{"formula": "AlBaGeH(011̄1) slab", "sg": "P3m1", "xc": "r2SCAN+rVV10", "remark": "may be polar", "surface energy σ [J m⁻²]": 1.00}
{"formula": "BP containing 10^19.6 Be atoms/cm³, grown at 1100 °C and anion richness 0.35 (0 = anion-poor, 1 = anion-rich)", "xc": "VASP (PBEsol with hybrid band edges)", "log₁₀ of the valence-band hole concentration in cm⁻³": 19.59, "log10 dopant solubility [cm^-3]": 19.08, "solute supersaturation Δμ [eV]": 0.294}
{"formula": "GaSe containing 10^18 Zn atoms/cm³, grown at 900 °C and anion richness 0.7 (0 = anion-poor, 1 = anion-rich)", "xc": "Our DFT code (r2SCAN)", "log₁₀ of the valence-band hole concentration in cm⁻³": 17.29, "log10 of the compensating charge concentration in cm⁻³": 15.08, "log10 dopant solubility [cm^-3]": 18.84, "solute supersaturation Δμ [eV]": -0.327}
{"formula": "AuCoO₂(101̄0) slab", "sg": "P6₃/mmc", "case": "against: TiO2", "xc": "HSE06, with the vacuum from r2SCAN", "HSE06 depth of the valence band maximum below the vacuum level [eV]": 5.69, "HSE06 electron affinity [eV]": 4.23}
{"formula": "Au₂Mg(112) slab", "sg": "I4/mmm", "xc": "r2SCAN", "surface energy σ [J m⁻²]": 0.95}
{"formula": "AcO(311) slab", "sg": "Fm3̄m", "xc": "PBE", "work function [eV]": 2.38}
{"formula": "Th₂CN(101̄7) slab", "sg": "R3̄m", "xc": "PBE", "surface energy σ [J m⁻²]": 1.05}
{"formula": "UNa₂As₂", "sg": "P3̄m1", "xc": "r2SCAN", "crystallographic density D_x [g/cm3]": 5.70, "energy relative to the most stable decomposition products [meV per atom]": -2, "atomization energy per atom [eV atom⁻¹]": 3.48, "electronic DOS g(E_F) [per eV per atom]": 0.47}
{"formula": "PdIn2", "sg": "Fm-3m", "xc": "r2SCAN", "crystallographic density D_x [g/cm3]": 8.54, "energy relative to the most stable decomposition products [meV per atom]": 9, "atomization energy per atom [eV atom⁻¹]": 3.45, "electronic DOS g(E_F) [per eV per atom]": 0.37}
{"formula": "SnMo₂Ta₇", "sg": "P4/nmm", "xc": "r2SCAN+rVV10", "crystallographic density D_x [g/cm3]": 14.72, "atomization energy per atom [eV atom⁻¹]": 7.43, "electronic DOS g(E_F) [per eV per atom]": 0.89}
{"formula": "Cu on Cu(100) at +2% strain, at 410 K and 0.02 ML/s", "xc": "PBE hop and exchange barriers with kinetic Monte Carlo", "atoms entering the seed layer via the exchange mechanism [%]": 0.0}
{"formula": "H|Si1Ge1Si2|H at +3% strain with 11×10¹² electrons per cm²", "xc": "Our DFT code (LDA, charged gate)", "bandgap Stark shift [meV]": 4, "gate voltage [V]": 1.26, "SiO₂-equivalent thickness of the total gate capacitance [nm]": 1.81}
{"formula": "rubidium tetrabromopalladate(II)", "sg": "I4/mmm", "xc": "r2SCAN+rVV10", "magnetization M [μB per atom]": 0.00}
{"formula": "TaNBr₂(010) slab", "sg": "Imm2", "xc": "r2SCAN+rVV10", "ionization potential (IP) [eV]": 5.13}
{"formula": "SnB₂O₅", "sg": "C2", "xc": "r2SCAN", "crystallographic density D_x [g/cm3]": 2.80, "energy relative to the most stable decomposition products [meV per atom]": 170, "atomization energy per atom [eV atom⁻¹]": 5.85}
{"formula": "NaAuGe", "sg": "Imm2", "case": "(112) surface", "xc": "PBE", "surface energy σ [J m⁻²]": 0.52}
{"formula": "demicheleite-(Cl) (BiSCl)", "sg": "Pnma", "xc": "r2SCAN+rVV10", "crystallographic density D_x [g/cm3]": 5.95, "energy relative to the most stable decomposition products [meV per atom]": -36, "atomization energy per atom [eV atom⁻¹]": 3.14, "lab value": "density 6.04 g/cm³ (298 K, X-ray)"}
{"formula": "Pt₃Ta₂Se₈", "sg": "Pbam", "xc": "HSE06", "calculated smallest direct gap [eV]": 1.32}
{"formula": "AlTlF₆(011̄2) slab", "sg": "R3̄", "xc": "HSE06, with the vacuum from r2SCAN+rVV10", "HSE06 depth of the valence band maximum below the vacuum level [eV]": 11.82, "HSE06 electron affinity [eV]": 6.44}
{"formula": "magnesium-doped GaAs with a dopant concentration of 10^18.3 cm⁻³, annealed at 550 °C after growth at 720 °C, an anion share of 0.9 and a hydrogen partial pressure of 10^−1 bar", "xc": "VASP (PBEsol with hybrid band edges)", "log₁₀ of the valence-band hole concentration in cm⁻³": 18.29, "acceptor depth [eV]": 0.0203, "log10 dopant solubility [cm^-3]": 18.60, "solute supersaturation Δμ [eV]": -0.117}
{"formula": "IrNiLu₂(111) slab", "sg": "Fm3̄m", "case": "different surface termination, without spin polarization", "xc": "r2SCAN", "surface energy σ [J m⁻²]": 1.58}
{"formula": "Li2P2S6", "sg": "C2/m", "case": "(110) surface", "xc": "r2SCAN+rVV10", "semilocal IP [eV]": 6.47, "semi-local DFT electron affinity (EA) [eV]": 4.39}
{"formula": "Cu₄KAsS₄", "sg": "P2₁", "xc": "r2SCAN", "formation energy [eV atom⁻¹]": -0.47}
{"formula": "Zr₁₁Te₈", "sg": "C2/m", "xc": "r2SCAN+rVV10", "crystallographic density D_x [g/cm3]": 6.60, "energy relative to the most stable decomposition products [meV per atom]": 49, "atomization energy per atom [eV atom⁻¹]": 5.40, "electronic DOS g(E_F) [per eV per atom]": 0.57}